monoclinic O2Zr [P2_1/c], carbon interstitial, charge +1, spin 1/2, about C1 symmetry, nucleus: Zr with 7 O at 2.08 to 2.24 Å and 1 C at 2.39 Å, 2.39 Å from the atom with the most spin by PBEsol on HSE06 geometries (remark: this charge is never the stable one) -> e²qQ/h (⁹¹Zr) 33.4 MHz, Voronoi atomic spin population ρ 0.130 electrons